C$_{3}$NTa$_{6}$ in R3 | DFT-r2SCAN | density 14.91 g/cm³ | energy above competing phases 74 meV/atom | cohesive energy 8.30 eV/atom | states at Fermi level 0.45 per eV per atom
Pd$_{4}$Pt$_{4}$Sn in I4/mmm | r2SCAN+rVV10 | density 16.00 g/cm³ | energy above competing phases -3 meV/atom | cohesive energy 5.34 eV/atom | states at Fermi level 1.00 per eV per atom
Ni$_{2}$SbTe in P$\bar{6}$m2 | DFT-PBEsol | density 8.81 g/cm³ | energy above competing phases 13 meV/atom | states at Fermi level 0.61 per eV per atom
Ta$_{3}$Te$_{2}$ in I4/mmm | DFT-r2SCAN | density 11.47 g/cm³ | energy above competing phases 40 meV/atom | cohesive energy 5.96 eV/atom | states at Fermi level 0.47 per eV per atom